{"formula": "Cs₄Cl₃F", "sg": "Cmmm", "xc": "r²SCAN+rVV10", "formation energy from the elements [eV per atom]": -2.42}
{"formula": "KSbSeS", "sg": "C2", "xc": "r²SCAN+rVV10", "formation energy from the elements [eV per atom]": -0.83}
{"formula": "Ba₄BiOTe", "sg": "Cmcm", "xc": "r²SCAN+rVV10", "formation energy from the elements [eV per atom]": -1.82}
{"formula": "Pa₂ScB₆C₃", "sg": "P6/mmm", "xc": "DFT (r2SCAN)", "formation energy from the elements [eV per atom]": -0.66}
{"formula": "MgNi₈", "sg": "I4/mmm", "xc": "DFT (r2SCAN)", "formation energy from the elements [eV per atom]": 0.01}
{"formula": "CmHO", "sg": "F4̄3m", "xc": "DFT (r2SCAN)", "formation energy from the elements [eV per atom]": -2.27}
{"formula": "Cu₂AuBr₄", "sg": "P4̄2m", "xc": "r²SCAN+rVV10", "formation energy from the elements [eV per atom]": -0.23}
{"formula": "RbOsOCl₄", "sg": "C2/m", "xc": "r²SCAN+rVV10", "formation energy from the elements [eV per atom]": -1.28}
{"formula": "Sr₃CaSn₁₆", "sg": "Imm2", "xc": "DFT (r2SCAN)", "formation energy from the elements [eV per atom]": -0.28}
{"formula": "Ta₂Au", "sg": "P4₂/mnm", "xc": "DFT (r2SCAN)", "formation energy from the elements [eV per atom]": -0.08}
{"formula": "Cs₅Br₂Cl₃", "sg": "C2/m", "xc": "r²SCAN+rVV10", "formation energy from the elements [eV per atom]": -2.15}
{"formula": "V₂NiRh", "sg": "I4/mmm", "xc": "DFT (r2SCAN)", "formation energy from the elements [eV per atom]": -0.31}
{"formula": "In₂UCl₆", "sg": "P2₁/c", "xc": "r²SCAN+U", "formation energy from the elements [eV per atom]": -1.61}
{"formula": "LuHPo", "sg": "P-6m2", "xc": "DFT (r2SCAN)", "formation energy from the elements [eV per atom]": -0.94}
{"formula": "Rb₂CuMnS₄", "sg": "Fddd", "xc": "r²SCAN+rVV10", "formation energy from the elements [eV per atom]": -0.94}
{"formula": "Y2SiSe", "sg": "C2/c", "xc": "DFT (r2SCAN)", "formation energy from the elements [eV per atom]": -1.52}
{"formula": "KPu(PO₄)₂", "sg": "C2/m", "xc": "DFT (r2SCAN)", "formation energy from the elements [eV per atom]": -2.59}
{"formula": "C₁₄H₂₄Cu₂O₁₈", "sg": "P1̄", "xc": "r²SCAN+rVV10", "formation energy from the elements [eV per atom]": -0.77}
{"formula": "Rb2KUCl8", "sg": "P2/m", "xc": "r²SCAN+U", "formation energy from the elements [eV per atom]": -2.00}
{"formula": "Sr₂Ir₄Ga₃Sn", "sg": "P4̄m2", "xc": "DFT (r2SCAN)", "formation energy from the elements [eV per atom]": -0.58}
{"formula": "Mn₃Pd₁₂As", "sg": "P4/mmm", "xc": "DFT (r2SCAN)", "formation energy from the elements [eV per atom]": -0.33}
{"formula": "RbFeH₄", "sg": "C2/m", "xc": "DFT (r2SCAN)", "formation energy from the elements [eV per atom]": -0.03}
{"formula": "C₁₇H₁₉NO₂", "sg": "P2₁", "xc": "r²SCAN+rVV10", "formation energy from the elements [eV per atom]": -0.16}
{"formula": "LiTiF5", "sg": "Immm", "xc": "DFT (r2SCAN)", "formation energy from the elements [eV per atom]": -3.51}
{"formula": "Ca₂Ni₂Sn", "sg": "Cmmm", "xc": "DFT (r2SCAN)", "formation energy from the elements [eV per atom]": -0.29}
{"formula": "RaPuF₆", "sg": "R3̄m", "xc": "r²SCAN+U", "formation energy from the elements [eV per atom]": -3.90}
{"formula": "NaNp₂F₇", "sg": "C2/m", "xc": "DFT (r2SCAN)", "formation energy from the elements [eV per atom]": -3.87}
{"formula": "Sr2ZnAs2", "sg": "Ibam", "xc": "r²SCAN+rVV10", "formation energy from the elements [eV per atom]": -1.16}
{"formula": "BaZnBi₃", "sg": "Pmn2₁", "xc": "r²SCAN+rVV10", "formation energy from the elements [eV per atom]": -0.40}
{"formula": "CsKWS₄", "sg": "P2₁/m", "xc": "r²SCAN+rVV10", "formation energy from the elements [eV per atom]": -1.18}
{"formula": "LiSrLaO₃", "sg": "Pnma", "xc": "DFT (r2SCAN)", "formation energy from the elements [eV per atom]": -3.03}
{"formula": "ScInTe₂", "sg": "R3̄m", "xc": "r²SCAN+rVV10", "formation energy from the elements [eV per atom]": -0.99}